ωB97M-V/SMD//B3LYP-D4 gives Ge–H cleavage of GeH(GeH3)2-H by OH⁻ (germanium cluster model, aqueous) (1 further explicit water, etchant at 1 mol/L, direct path with no adduct) (remark: this method missed its lab check; with so few waters the separated reactants lie too high, so the etchant seems too reactive; ωB97M-V's barriers for Ge and SiGe are far above those from measured etch rates) a gas-phase electronic contribution to ΔG‡ at 25 °C of -26.5 kJ mol⁻¹, a continuum solvation correction ΔΔG_solv to the free-energy barrier at 25 °C of 93.6 kJ mol⁻¹, a ΔZPVE term in ΔG‡ (25 °C) of -7.3 kJ mol⁻¹, a thermal enthalpy term in the activation free energy at 25 °C of 1.9 kJ mol⁻¹ and an entropy correction (-TΔS) to the Gibbs activation energy at 25 °C of 38.1 kJ mol⁻¹.

ωB97M-V/SMD//B3LYP-D4 gives the aqueous cleavage of the Si-As bond of Si(OH)3-AsH2 (a cluster model of arsenic-doped silicon) by OH⁻ (3 further explicit waters, etchant at 1 mol/L, associative path) (remark: this method missed its lab check) a gas-phase electronic contribution to ΔG‡ at 25 °C of 53.6 kJ mol⁻¹, a continuum solvation correction ΔΔG_solv to the free-energy barrier at 25 °C of -4.0 kJ mol⁻¹, a ΔZPVE term in ΔG‡ (25 °C) of -0.7 kJ mol⁻¹, a thermal enthalpy term in the activation free energy at 25 °C of -3.2 kJ mol⁻¹ and an entropy correction (-TΔS) to the Gibbs activation energy at 25 °C of 9.2 kJ mol⁻¹.

ωB97M-V/SMD//B3LYP-D4 predicts that the aqueous cleavage of the Si-Si bond of Si(OH)3-SiH2BH3⁻ (a cluster model of boron-doped silicon) by HF (associative pathway, 3 additional explicit waters, etchant concentration 1 mol/L) (remark: this method missed its lab check) has a gas-phase electronic contribution to ΔG‡ at 25 °C of 108.8 kJ mol⁻¹, a continuum solvation correction ΔΔG_solv to the free-energy barrier at 25 °C of -4.0 kJ mol⁻¹, a ΔZPVE term in ΔG‡ (25 °C) of 10.9 kJ mol⁻¹, a thermal enthalpy term in the activation free energy at 25 °C of -5.2 kJ mol⁻¹ and an entropy correction (-TΔS) to the Gibbs activation energy at 25 °C of 61.4 kJ mol⁻¹.

ωB97M-V/SMD//B3LYP-D4 predicts that the aqueous cleavage of the Ga-O bond of Ga(OH)2(H2O)-OIn(OH)2(H2O) (a cluster model of an oxide of In, Ga, Zn or Sn, such as IGZO or ITO) by oxalic acid (3 extra explicit H2O, [etchant] = 1 M, incoming ligand coordinates to the metal first) (remark: this method missed its lab check; the metal has fewer neighbors than in many solids, so may react far more easily than its film; the metal may hold too few waters; ωB97M-V's barriers on metals are below measured ones; forms with a further bridge, which can be much lower, were left out) has a gas-phase electronic contribution to ΔG‡ at 25 °C of 69.5 kJ mol⁻¹, a continuum solvation correction ΔΔG_solv to the free-energy barrier at 25 °C of -22.7 kJ mol⁻¹, a ΔZPVE term in ΔG‡ (25 °C) of -2.6 kJ mol⁻¹, a thermal enthalpy term in the activation free energy at 25 °C of 0.2 kJ mol⁻¹ and an entropy correction (-TΔS) to the Gibbs activation energy at 25 °C of -1.4 kJ mol⁻¹.